DFT results

According to PBE, the strontium aluminum zirconium oxide SrAl<sub>2</sub>ZrO<sub>6</sub> [Imm2] has a calculated E<sub>gap</sub> of 3.49 eV.